Crystal, Symmetry, Functional, Mean atomic volume [Å3/atom]
trigonal Pu2PdK3O9, P-3m1, r²SCAN, 14.1